Simulation summary

## La3ScO6 [Amm2], (010) surface, 18.7 Å film
PBEsol results
surface energy σ: 1.5 J/m²

## MgNi2Cu3 [R-3m], (0001) surface, 12.5 Å film
r2SCAN results
mean nearest-neighbor separation: 2.473 Å
slab thickness d between the centres of the outermost atoms: 11.19 Å
shortest interatomic distance d_min: 2.428 Å

## Ag₃Cu₂Pd₂ [Cm]
SOGGA results
D(E) averaged from about 0.4 eV below to about 0.4 eV above EF: 0.300 states/eV per atom
formation energy referenced to the C2/m phases of Pd₂Ag₅ and Pd₂Cu₅: 53.36 meV per atom

## CuAg₃ [P4/nmm], neutral vacancy on the copper sublattice, supercell of 32 atoms, under copper-rich conditions
r2SCAN+SOC results
remark: doubtful: it includes the strain energy of another functional's geometry
E_f: 0.6 eV

## Ga4PBi3 [P-43m]
PBEsol results
Poisson's ratio νH in the Hill approximation: 0.296
vL (polycrystal): 3.401 km s⁻¹
S-wave velocity of the polycrystalline material: 1.832 km s⁻¹
Debye temperature ΘD from the average sound velocity: 199.6 K

## IrLi₈O₆ [R-3]
PBEsol results
D(E) averaged from about 0.4 eV below to about 0.4 eV above EF: 0.336 states/eV per atom
spin polarization P close to the Fermi level: -41.37 %
maximum site-projected spin moment: 0.510 μB

## Cu₂PdSc₄Mg(11-20) surface [R-3m], thickness t = 11.7 Å
r2SCAN results
D(E) averaged from about 0.2 eV below to about 0.2 eV above EF: 0.823 states/eV per atom

## SrPbSe2 [P4/mmm], (110) surface, 9.2 Å film
r2SCAN+SOC results
EA: 3.9 eV

## SnNiRhHf(110) surface [F-43m], thickness t = 4.5 Å
r2SCAN results
mean nearest-neighbor separation: 2.577 Å
slab thickness d between the centres of the outermost atoms: 2.588 Å
shortest interatomic distance d_min: 2.523 Å

## MoTa₇(11-20) surface [R-3m], thickness t = 9.2 Å
r2SCAN results
vacuum work function: 4.8 eV

## NbZrSe₄ [P2/m], sheet, 1-layer
r2SCAN+D3(BJ) results
ΔHf: -1.1 eV atom⁻¹

## Ti3WNi2 [P4/mmm], (101) surface, 11.7 Å film
HSE06 results
D(E) averaged from about 0.2 eV below to about 0.2 eV above EF: 0.681 states/eV per atom